compound & space group & system & experimental value & theory & result \\
\hline
ordered Hg0.5Cd0.5S2C2N2 & I-4, No. 82 & - & - & HSE06, on the structure from r²SCAN & high-frequency dielectric constant (HSE06) 3.31 \\
SnBiBa2O6 & Fm-3m, No. 225 & - & - & DFT (r2SCAN) & density ρ 7.52 g/cm³; signed distance to the hull of all other phases (positive above) 30 meV per atom; cohesive energy per atom 4.87 eV per atom; DOS at the Fermi level 0.11 per eV per atom \\
FeLi4Sb2 & Pma2, No. 28 & - & - & DFT (r2SCAN) & electron effective mass 2.15 mₑ \\
SnO & P213, No. 198 & - & SnO (tetragonal, PbO (red) type, P4/nmm): density = 6.25 g/cm³ & optB86b-vdW & density ρ 6.22 g/cm³; signed distance to the hull of all other phases (positive above) 92 meV per atom \\
In4IrBa & Pmma, No. 51 & - & - & DFT (r2SCAN) & hyperbolic bandwidth 0.00 eV; C*ab 4; color coordinate L* 81; a* 0.00; color coordinate b* 4; smallest eigenvalue of the plasma frequency tensor 2.76 eV \\
Cu2CsICl2 & P21/m, No. 11 & - & - & r²SCAN+rVV10 & computed band-gap energy 2.48 eV \\
Sn4ZrPb2F16 & C2/c, No. 15 & - & - & r²SCAN+rVV10 & formation energy from the elements -2.85 eV per atom \\
CaKCl3 & Pm-3m, No. 221 & - & - & DD-RSH-CAM & computed band-gap energy 8.44 eV \\
CrZnO4 & Cmcm, No. 63 & - & - & DFT (r2SCAN) & mean atomic volume 11.9 Å^3/atom \\
ReNb2Ti & Fm-3m, No. 225 & - & - & DFT (r2SCAN) & density ρ 10.50 g/cm³; cohesive energy per atom 6.48 eV per atom; DOS at the Fermi level 0.866 per eV per atom \\
Pb3CaTe4 & Pm-3m, No. 221 & - & - & r²SCAN, quasi-harmonic to first order & mean linear thermal expansion coefficient at 300 K from r2SCAN 21.0 ×10⁻⁶ K⁻¹; average Grüneisen parameter at 300 K (r2SCAN) 2.20 \\
CaZrO3 & R3c & temperature: 300 & CaZrO3 (Pnma): thermal conductivity = 4.6 W/(m K) (commercial dielectric ceramic grade) & Boltzmann equation in PBEsol & average phonon thermal conductivity at 300 K from Boltzmann transport with the PBEsol functional 8.05 W m-1 K-1; smallest eigenvalue of κ_lat (PBEsol, phonon BTE, T = 300 K) 7.82 W m-1 K-1; max/min anisotropy ratio of κ_lat at 300 K from Boltzmann transport calculations using the PBEsol functional 1.04; phonon ⟨Γ/ω⟩ at 300 K (PBEsol, BTE) 2.0 %; κC/(κP + κC) at T = 300 K (PBEsol phonon BTE) 6 % \\
NaCl-type ThGe & - & - & - & phonons alone in PBEsol, at 300 K & electron λ_mfp(300 K) 23.0 nm \\
Cs2In3 & I4/mmm & - & - & r²SCAN+rVV10 & net magnetization 0.00 Bohr magnetons per atom \\
BeB2C2 & Pmm2, No. 25 & - & - & DFT (r2SCAN) & mean atomic volume 7.9 Å^3/atom \\
AlSiCN & R3m & - & - & r²SCAN+D4 & net magnetization 0.00 Bohr magnetons per atom \\